First-principles data

With vdW-DF3-opt1, we obtain for the (100) surface of BaCuAlSi2 [I-4m2] (4.3 Å film) a density of states N(E) averaged over approximately EF ± 0.2 eV of 0.531 states/eV per atom. With DFT (r2SCAN), we obtain for LaCuSO [R3m] an onset of the high-absorption region (α ≥ 10/μm) of 3.014 eV, a spectral reflectance at 589 nm of 18.67 %, a 589 nm refractive index of 2.522, an extinction coefficient k at 589 nm of 0.000, a 193 nm refractive index of 1.833 and an extinction coefficient k at 193 nm of 0.875.